We ran r²SCAN on cubic Ta3Cu3N (Fd-3m) and found that its electronic DOS at the Fermi energy is 0.55 per eV per atom.
When trigonal Ta3Se4S2 (P3m1) is calculated with r²SCAN+rVV10, the electronic DOS at the Fermi energy is 0.45 per eV per atom.
When orthorhombic TiPt4Al3 (Pmma) is calculated with r²SCAN, the electronic DOS at the Fermi energy is 0.42 per eV per atom.
When rhombohedral SbAs (R3m) is calculated with r²SCAN+rVV10, the electronic DOS at the Fermi energy is 0.090 per eV per atom.
When tetragonal Ba2In4GaAl3 (P-4m2) is calculated with r²SCAN, the electronic DOS at the Fermi energy is 0.25 per eV per atom.
We ran r²SCAN on monoclinic Sc3MgO (Cm) and found that its electronic DOS at the Fermi energy is 0.64 per eV per atom.
When orthorhombic TaFeRuPt (Pmmm) is calculated with r²SCAN, the electronic DOS at the Fermi energy is 0.44 per eV per atom.
When tetragonal ZrPdCuSi2 (I-4m2) is calculated with r²SCAN, the electronic DOS at the Fermi energy is 0.26 per eV per atom.
We ran r²SCAN on orthorhombic MgRhP (Pnma) and found that its electronic DOS at the Fermi energy is 0.38 per eV per atom.
We ran r²SCAN on orthorhombic Y2NiGa3 (Pmm2) and found that its electronic DOS at the Fermi energy is 0.50 per eV per atom.
We ran r²SCAN on tetragonal LaRu4B4 (P42/n) and found that its electronic DOS at the Fermi energy is 0.72 per eV per atom.
When tetragonal CaYIr4Ge4 (P4/mmm) is calculated with r²SCAN, the electronic DOS at the Fermi energy is 0.31 per eV per atom.
We ran r²SCAN+rVV10 on orthorhombic Y3SbP (Pnma) and found that its electronic DOS at the Fermi energy is 0.55 per eV per atom.
We ran r²SCAN on tetragonal Nb5Si2Sb (I4/mcm) and found that its electronic DOS at the Fermi energy is 0.49 per eV per atom.
We ran r²SCAN on monoclinic Sc4Zn2Al5 (P2/m) and found that its electronic DOS at the Fermi energy is 0.64 per eV per atom.
We ran r²SCAN on monoclinic Mg5AgAl (C2/c) and found that its electronic DOS at the Fermi energy is 0.37 per eV per atom.
We ran r²SCAN on triclinic MnCu2Zn8 (P-1) and found that its electronic DOS at the Fermi energy is 0.29 per eV per atom.
We ran r²SCAN on orthorhombic Sr2Zn5Ge3 (Ibam) and found that its electronic DOS at the Fermi energy is 0.25 per eV per atom.
We ran r²SCAN on orthorhombic Ba4Ag3Al (Pmm2) and found that its electronic DOS at the Fermi energy is 0.66 per eV per atom.
When hexagonal DyNi2Ga3 (P6/mmm) is calculated with r²SCAN, the electronic DOS at the Fermi energy is 0.35 per eV per atom.
When hexagonal NiCuSi (P63/mmc) is calculated with r²SCAN, the electronic DOS at the Fermi energy is 0.23 per eV per atom.
When orthorhombic Nd3Ag4Sn4 (Immm) is calculated with r²SCAN, the electronic DOS at the Fermi energy is 0.20 per eV per atom.
When orthorhombic Sc2SiS (Cmcm) is calculated with r²SCAN, the electronic DOS at the Fermi energy is 0.44 per eV per atom.
When tetragonal LaMgAuGe2 (I-4m2) is calculated with r²SCAN, the electronic DOS at the Fermi energy is 0.52 per eV per atom.
When orthorhombic Ca5P9 (Fdd2) is calculated with r²SCAN, the electronic DOS at the Fermi energy is 0.31 per eV per atom.
When rhombohedral Cs6PdSb2 (R-3m) is calculated with r²SCAN+rVV10, the electronic DOS at the Fermi energy is 0.035 per eV per atom.
When orthorhombic NiPdAs (Pnma) is calculated with r²SCAN, the electronic DOS at the Fermi energy is 0.57 per eV per atom.
We ran r²SCAN on monoclinic CaYRhGe2 (C2/m) and found that its electronic DOS at the Fermi energy is 0.41 per eV per atom.
We ran r²SCAN on rhombohedral Ca4Ga3 (R-3m) and found that its electronic DOS at the Fermi energy is 0.52 per eV per atom.
We ran r²SCAN on cubic Zr2AgGa (Fm-3m) and found that its electronic DOS at the Fermi energy is 0.24 per eV per atom.
When DyCr2Si2 (I4/mmm) is calculated with r²SCAN, the electronic DOS at the Fermi energy is 0.42 per eV per atom.
When monoclinic Pd6Pt2Sn (C2/m) is calculated with r²SCAN, the electronic DOS at the Fermi energy is 0.99 per eV per atom.